[scalar-relativistic MP2] neutral Mn atom interacting with a neutral Cd atom in vacuum, lowest state identified, atoms colliding head-on, vs. initial relative kinetic energy (remark: not checked against measurements): distance of closest approach (at 1000 eV) = 0.607 Å, distance of closest approach (at 3000 eV) = 0.4289 Å
[transition-state theory on r2SCAN+rVV10] Si(001)-(2×1) with no spectator adsorbates around the reaction site, reaction H* + H* → H2(g) (recombinative desorption) at facing atoms of two dimer rows (Si-H and Ge-H), 2.36 nm² surface cell (remark: this method missed its lab check on barriers; a bare dimer is flat rather than buckled in some state; a spin crossing wasn't calculated; a state with two lone dangling bonds may have a lower, spin-polarized form): log10 of the rate constant of crossing the barrier in s⁻¹ (400 °C) = -2.6, log10 of the rate constant of crossing the barrier in s⁻¹ (600 °C) = 1.1, log10 of the rate constant of crossing the barrier in s⁻¹ (800 °C) = 3.4, log10 of the rate constant of crossing the barrier in s⁻¹ (1000 °C) = 5.0